Calculated properties

| Formula | Case | Functional | Remark | Mean ICOHP of the intact back bonds to Ir, O before the modification (surface Ir bonded to 1 Cl of the added atoms) [eV] | Mean ICOHP of the intact back bonds to Ir, O after the modification (surface Ir bonded to 1 Cl of the added atoms) [eV] |
|---|---|---|---|---|---|
| Ir(111), with a quarter layer of O in fcc hollows (2×2), after adsorbing 11.8 Cl per nm² | 1.02 nm² cell | r2SCAN+rVV10 | a rebuilt layer, which a real surface needn't reach; from a provisional projection; r2SCAN+rVV10's magnetism here may be an artefact | -1.50 | -1.62 |